DFT results

## PbCdSn2Sb4 [I-4], +1.6% biaxial strain in the (001) plane
DFT-LDA results
density of states within about 0.2 eV of the Fermi energy: 0.437 states/eV per atom
E_strain: 1.463 meV/atom
mean biaxial stress (tension positive): 0.406 GPa

## PtAu [Pmmn]
HISS results
density of states within about 0.2 eV of the Fermi energy: 0.565 states/eV per atom
Fermi-surface average of v_F: 5.815 10⁵ m/s

## MoCr5 [C2/m, monoclinic]
DFT-LDA results
density of states within about 0.2 eV of the Fermi energy: 0.748 states/eV per atom

## TiSTe [P-6m2, hexagonal], at p = 4.5 GPa
HSE06+D3(BJ) results
density of states within about 0.2 eV of the Fermi energy: 0.483 states/eV per atom
spin polarization P close to the Fermi level: 20.64 %
largest on-site spin moment: 0.098 μB

## HfZrTa2Ge2 [I4mm, tetragonal], ε_[110] = +1%, uniaxial
DFT (r2SCAN) results
density of states within about 0.2 eV of the Fermi energy: 0.404 states/eV per atom
E_strain: 1.897 meV/atom
uniaxial stress σ (positive in tension): 3.148 GPa

## Heusler NbRu2Al, +1.5% (001) biaxial strain
MS0 results
density of states within about 0.2 eV of the Fermi energy: 0.032 states/eV per atom
E_strain: 9.509 meV/atom
mean biaxial stress (tension positive): 7.161 GPa

## CaScS2 [P63/mmc], on the lattice of CaYS2
DFT (r2SCAN) results
density of states within about 0.2 eV of the Fermi energy: 0.502 states/eV per atom

## Ti2Ag [I4/mmm, tetragonal], ε_[001] = -1.5%, uniaxial
TM results
density of states within about 0.2 eV of the Fermi energy: 0.560 states/eV per atom
Fermi-surface average of v_F: 3.706 10⁵ m/s

## HfZr2 [P6/mmm, hexagonal], under biaxial strain of -1.5% in the (0001) plane, other dimensions fixed
hybrid DFT (HSE06) results
density of states within about 0.2 eV of the Fermi energy: 0.511 states/eV per atom
Fermi-surface average of v_F: 4.090 10⁵ m/s
E_strain: 8.457 meV/atom
mean biaxial stress (tension positive): -4.116 GPa

## Y2SiSe [P4/mmm]
DFT (PBEsol) results
density of states within about 0.2 eV of the Fermi energy: 0.216 states/eV per atom
Fermi-surface average of v_F: 5.555 10⁵ m/s
Hill-averaged shear modulus G_H: 46.40 GPa
Hill-averaged Young's modulus: 116.5 GPa
elastic stiffness c11: 129.0 GPa
elastic stiffness c12: 84.39 GPa

## AuAgIn [P4/nmm, tetragonal]
WC results
density of states within about 0.2 eV of the Fermi energy: 0.341 states/eV per atom

## CaMgBi [I4/mmm, tetragonal]
hybrid DFT (HSE06) results
density of states within about 0.2 eV of the Fermi energy: 0.178 states/eV per atom
Hill-averaged shear modulus G_H: 26.46 GPa
Hill-averaged Young's modulus: 65.15 GPa
elastic stiffness c11: 74.81 GPa
elastic stiffness c12: 33.81 GPa
elastic stiffness c13: 15.90 GPa

## TiO3 [P63/mmc]
LDA+U results
density of states within about 0.2 eV of the Fermi energy: 0.247 states/eV per atom

## ordered Sn0.5Ge2.5C [R3m, rhombohedral], +0.75% (0001) biaxial strain
TPSS results
density of states within about 0.2 eV of the Fermi energy: 0.089 states/eV per atom

## Sr2BaAl [P4mm, tetragonal]
DFT (r2SCAN) results
density of states within about 0.2 eV of the Fermi energy: 0.781 states/eV per atom
Fermi-surface average of v_F: 3.133 10⁵ m/s

## NbAuLi [Cmme], at 6 GPa
HISS results
density of states within about 0.2 eV of the Fermi energy: 0.336 states/eV per atom

## La3Ga2 [I4/mmm, tetragonal], under biaxial strain of +3% in the (001) plane, other dimensions fixed
DFT (r2SCAN) results
density of states within about 0.2 eV of the Fermi energy: 1.232 states/eV per atom
E_strain: 13.86 meV/atom
mean biaxial stress (tension positive): 2.377 GPa

## ZrAu2Zn [P4/mmm]
OFR2 results
density of states within about 0.2 eV of the Fermi energy: 0.588 states/eV per atom
Fermi-surface average of v_F: 6.209 10⁵ m/s

## LaZnGa [Ima2]
DFT (PBEsol) results
density of states within about 0.2 eV of the Fermi energy: 0.485 states/eV per atom
Hill-averaged shear modulus G_H: 42.21 GPa
Hill-averaged Young's modulus: 103.5 GPa
isotropically averaged Drude plasma energy: 2.350 eV
ρ_0λ averaged over transport directions: 35.73 10⁻¹⁶ Ω m²
isotropic Poisson ratio (VRH): 0.225

## PdSiGe [Pmn21, orthorhombic]
DFT (r2SCAN) results
density of states within about 0.2 eV of the Fermi energy: 0.324 states/eV per atom

## Cu3In4 [R-3m]
HISS results
density of states within about 0.2 eV of the Fermi energy: 0.253 states/eV per atom

## beta1-Cu3Al [Fm-3m], -1% uniaxial strain along [001]
mBEEF results
density of states within about 0.2 eV of the Fermi energy: 0.254 states/eV per atom
Fermi-surface average of v_F: 12.32 10⁵ m/s

## Ti4TaC4 [I4/m, tetragonal]
hybrid DFT (HSE06) results
density of states within about 0.2 eV of the Fermi energy: 0.315 states/eV per atom

## Ti3W5 [Im-3m, cubic]
DFT (r2SCAN) results
density of states within about 0.2 eV of the Fermi energy: 1.255 states/eV per atom